- LiAlTe2 (P3m1): HSE06 with spin-orbit coupling HSE06-calculated overall uniaxial share of spin polarisation at the conduction band edge 50 %, HSE06+SOC band gap indirectness (E_dir − E_g) 0.00 eV, valley splitting Δ_v of the valence band edge at the HSE06 level 0.000 meV